DFT results

cubic RuSi (No. 221), pure shear stress on the (001) plane in the [100] direction
functional: DFT (r2SCAN)
true shear stress (at 1.4% shear strain): 1.06 GPa
true shear stress (at 3.5% shear strain): 2.95 GPa
true shear stress (at 7% shear strain): 6.60 GPa
true shear stress (at 10.5% shear strain): 10.4 GPa

GeTe (R3m), polar rhombohedral structure, in shear on (01-1-1) along [10-11], other stresses relaxed
functional: DFT (PBEsol)
true shear stress (at 0.7% shear strain): 0.24 GPa
true shear stress (at 1.4% shear strain): 0.35 GPa

tetragonal BaTiO3 (No. 99), tetragonal perovskite, sheared along [101] on the (010) plane, otherwise stress-free
functional: DFT (PBEsol)
remark: in r2SCAN the structure is unstable, or nearly so, even before it's strained; the structure may change to another form before the highest stress
true shear stress (at 15.8% shear strain): 10.6 GPa
true shear stress (at 17.5% shear strain): 10.6 GPa
true shear stress (at 21% shear strain): 9.94 GPa

cubic CuI (No. 216), pure shear stress on the (111) plane in the [-1-12] direction
functional: DFT (PBEsol)
true shear stress (at 21% shear strain): 3.17 GPa
true shear stress (at 24.5% shear strain): 3.75 GPa
true shear stress (at 28% shear strain): 4.27 GPa
true shear stress (at 31.5% shear strain): 4.63 GPa
true shear stress (at 32.7% shear strain): 4.66 GPa
true shear stress (at 35% shear strain): 4.56 GPa

hexagonal VSi2 (No. 180), C40-type, sheared along [-12-1-3] on the (11-21) plane, remaining stresses relaxed to zero
functional: DFT (PBEsol)
true shear stress (at 1.4% shear strain): 2.15 GPa
true shear stress (at 3.5% shear strain): 5.33 GPa
true shear stress (at 7% shear strain): 10.4 GPa
true shear stress (at 10.5% shear strain): 14.9 GPa
true shear stress (at 14% shear strain): 18.6 GPa
true shear stress (at 17.5% shear strain): 21.3 GPa

hexagonal SiC (No. 186), 6H polytype, pure shear stress on the (0001) plane in the [2-1-10] direction
functional: DFT (PBEsol)
true shear stress (at 1.4% shear strain): 2.23 GPa
true shear stress (at 3.5% shear strain): 5.55 GPa
true shear stress (at 7% shear strain): 10.9 GPa
true shear stress (at 10.5% shear strain): 15.8 GPa
true shear stress (at 14% shear strain): 20.2 GPa
true shear stress (at 17.5% shear strain): 23.8 GPa

TaC (Fm-3m), in shear on (001) along [110], other stresses relaxed
functional: DFT (PBEsol)
true shear stress (at 1.4% shear strain): 2.58 GPa
true shear stress (at 3.5% shear strain): 6.52 GPa
true shear stress (at 7% shear strain): 12.9 GPa
true shear stress (at 10.5% shear strain): 18.8 GPa
true shear stress (at 14% shear strain): 24.7 GPa
true shear stress (at 17.5% shear strain): 29.7 GPa

cubic GaSb (No. 216), (111)[11-2] shear test under a steady hydrostatic tensile preload of 2 GPa, otherwise free to deform, stress and strain zeroed after preloading
functional: DFT (PBEsol)
true shear stress (at 21% shear strain): 3.28 GPa
true shear stress (at 24.5% shear strain): 3.37 GPa
true shear stress (at 28% shear strain): 3.41 GPa
true shear stress (at 31.5% shear strain): 3.36 GPa
true shear stress (at 35% shear strain): 3.27 GPa

hexagonal CoSn (No. 191), CoSn prototype, fully relaxed shear in the (0001)[-12-10] slip system
functional: RPBE
true shear stress (at 1.4% shear strain): 0.91 GPa
true shear stress (at 3.5% shear strain): 2.26 GPa
true shear stress (at 7% shear strain): 4.39 GPa
true shear stress (at 10.5% shear strain): 6.29 GPa
true shear stress (at 14% shear strain): 7.86 GPa
true shear stress (at 17.5% shear strain): 9.04 GPa

cubic CdTe (No. 216), pure shear stress on the (111) plane in the [-1-12] direction
functional: DFT (PBEsol)
remark: past the first instability in r2SCAN
true shear stress (at 28% shear strain): 3.65 GPa
true shear stress (at 31.5% shear strain): 3.97 GPa
true shear stress (at 35% shear strain): 4.20 GPa
true shear stress (at 38.5% shear strain): 4.25 GPa
true shear stress (at 42% shear strain): 4.18 GPa
true shear stress (at 45.5% shear strain): 3.89 GPa

hexagonal InN (No. 186), wurtzite, (0001)[1-100] shear, all other stress components relaxed
functional: DFT (PBEsol)
true shear stress (at 21% shear strain): 8.28 GPa
true shear stress (at 24.5% shear strain): 9.06 GPa
true shear stress (at 28% shear strain): 9.63 GPa
true shear stress (at 31.5% shear strain): 9.97 GPa
true shear stress (at 35% shear strain): 9.99 GPa
true shear stress (at 36.8% shear strain): 9.88 GPa

trigonal Si3N4 (No. 159), α-Si3N4-type, (0001)[11-20] shear, other stresses relaxed
functional: RPBE
remark: the indices depend on the axes' setting, which may be turned 180° about c from the usual one
true shear stress (at 21% shear strain): 25.8 GPa
true shear stress (at 24.5% shear strain): 30.2 GPa
true shear stress (at 28% shear strain): 34.4 GPa
true shear stress (at 31.5% shear strain): 38.4 GPa
true shear stress (at 35% shear strain): 40.6 GPa
true shear stress (at 35.9% shear strain): 40.6 GPa

orthorhombic ZrSi2 (No. 63), C49 phase (c < a < b setting), (010)[100] shear, remaining stress components relaxed to zero
functional: DFT (PBEsol)
true shear stress (at 1.4% shear strain): 1.67 GPa
true shear stress (at 3.5% shear strain): 4.13 GPa
true shear stress (at 7% shear strain): 7.98 GPa
true shear stress (at 10.5% shear strain): 11.3 GPa
true shear stress (at 14% shear strain): 13.9 GPa
true shear stress (at 17.5% shear strain): 15.7 GPa

cubic Al3Sc (No. 221), L1₂ structure, shear on (110) along [001], all other stresses relaxed
functional: DFT (r2SCAN)
remark: past the first instability in r2SCAN
true shear stress (at 24.5% shear strain): 15.1 GPa
true shear stress (at 28% shear strain): 16.3 GPa
true shear stress (at 31.5% shear strain): 17.0 GPa
true shear stress (at 35% shear strain): 17.2 GPa
true shear stress (at 38.5% shear strain): 16.8 GPa

cubic AlP (No. 216), pure shear stress on the (111) plane in the [1-10] direction
functional: RPBE
true shear stress (at 21% shear strain): 6.54 GPa
true shear stress (at 24.5% shear strain): 7.15 GPa
true shear stress (at 28% shear strain): 7.59 GPa
true shear stress (at 31.5% shear strain): 7.73 GPa
true shear stress (at 35% shear strain): 7.61 GPa
true shear stress (at 38.5% shear strain): 7.09 GPa

cubic Co (No. 225), pure shear stress on the (111) plane in the [11-2] direction
functional: DFT (r2SCAN)
remark: past the first instability in PBEsol
true shear stress (at 10.5% shear strain): 4.69 GPa
true shear stress (at 12.2% shear strain): 4.60 GPa
true shear stress (at 14% shear strain): 2.86 GPa